Computed values

r2SCAN gives Pd substituting for Pt in Mg4IrPtAl2 (space group P-6m2) (1 in 4) a substitution energy of 1.01 eV. r2SCAN predicts that Zr substituting for W in beta-WB (space group Cmcm) (1 in 14) has a substitution energy of -1.08 eV. HSE06 predicts that Cl substituting for S in Cu2ZnSiS2Te2 (space group Fmm2) (1 in 8) (remark: doubtful: it includes the strain energy of another functional's geometry) has a substitution energy of 0.78 eV. r2SCAN predicts that substitutional Mg (Mg_{Ag}) (site 1 of 2) in 4H hexagonal elemental silver (1 in 48) has a substitution energy of -0.44 eV. GAM gives substitutional In on the Pd site (In_{Pd}) (4-fold site) in Sr2PtPd3Si4 (space group C222) (1 in 9) (remark: doubtful: it includes the strain energy of another functional's geometry) a substitution energy of 1.65 eV. PET-OMat-S (machine-learned potential) predicts that substitutional Zn on the Al site (Zn_{Al}) in aluminum nitride (space group Fm-3m) (1 in 16) has a substitution energy of 4.12 eV. PBEsol predicts that substitutional P on the B site (P_{B}) in hR24-tungsten triboride (1 in 24) has a substitution energy of 2.49 eV. PET-OMat-S (machine-learned potential) gives Ca substituting for Mg in MgLa4Zn (space group P4/mmm) (1 in 4) a substitution energy of 0.47 eV. r2SCAN+SOC gives substitutional Au on the Ag site (Au_{Ag}) (site 1 of 3) in Ag5In3 (space group Cmmm) (1 in 20) (remark: doubtful: it includes the strain energy of another functional's geometry) a substitution energy of -0.24 eV. SevenNet-0+D3(BJ) (machine-learned potential) predicts that substitutional Mg on the Bi site (Mg_{Bi}) in Ca2Bi2Se5 (space group P-3m1) (1 in 8) has a substitution energy of -1.19 eV. PBEsol gives substitutional Li on the Pd site (Li_{Pd}) in Pd6Cu2B (space group Fm-3m) (1 in 24) (remark: doubtful) a substitution energy of -0.36 eV. HSE06 gives substitutional W on the Mn site (W_{Mn}) in a sheet of MgMn2O8 (1 in 6) (remark: doubtful: it includes the strain energy of another functional's geometry) a substitution energy of -4.16 eV. GAM gives substitutional Se on the Br site (Se_{Br}) in a sheet of CdMn2Br6 (1 in 24) (remark: doubtful: it includes the strain energy of another functional's geometry) a substitution energy of 2.12 eV. HSE06 predicts that substitutional Ti on the Zr site (Ti_{Zr}) (site 1 of 3) in HfZr3Sn2N2 (space group P3m1) (1 in 12) has a substitution energy of 0.34 eV. HSE06 gives substitutional W on the vanadium site (W_{V}) in HfVGa (space group I4/mmm) (1 in 10) a substitution energy of 0.06 eV. PET-MAD-S 1.6 (machine-learned potential) predicts that substitutional Cd on the Ga site (Cd_{Ga}) (site 1 of 2) in Cu11Ga3 (space group Pm) (1 in 6) has a substitution energy of 0.86 eV.